Simulation summary

Task: estimate the r2SCAN meta-GGA result for La8IrPt2C [P2/m, No. 10].
Answer: average volume of lanthanum atoms by Bader partitioning 31.5 Å³, average volume of iridium atoms by Bader partitioning 40.4 Å³, average volume of platinum atoms by Bader partitioning 38.4 Å³ and average volume of carbon atoms by Bader partitioning 20.2 Å³